formula & symmetry & system & theory & remark & result \\
\hline
C on Si's site near the interface of SiO2 on 4H-SiC(11-20) & - & 0.6 Å into the amorphous SiO2 from interface 2, at a site bonded to 1 C + 3 O & HSE06 hybrid DFT & one site in one model; a metastable level; this method missed its lab check; includes rebonding & mass-weighted distortion ΔQ (+2/+1) 9.7 amu^½ Å \\
AlN & - & Se at the N position, spin magnetic moments of 0 and 1 μB in charge states +1 and 0, respectively & HSE06 hybrid DFT & - & total mass-weighted distortion ΔQ (+1/0) 2.04 amu^½ Å; largest atom displacement on changing charge state, +1/0 0.20 Å \\
diamond-cubic Ge & Fd-3m & Ga on Ge's site next to S on Ge's site, net spin 1 μB at charge 0 and 0 μB at charge -1 & HISS & it has rearranged away from the named sites & total mass-weighted distortion ΔQ (0/-1) 5.68 amu^½ Å; largest atom displacement on changing charge state, 0/-1 0.67 Å \\
4H-SiC & - & Mg–Mg complex (Mg$_{Si}$–Mg$_{Si}$), hk configuration on the Si sublattice, M = 5 μB (q = +1) and 4 μB (q = 0), metastable geometry in the 0 charge state & HISS & the spin is unsure & total mass-weighted distortion ΔQ (+1/0) 0.81 amu^½ Å; largest atom displacement on changing charge state, +1/0 0.07 Å \\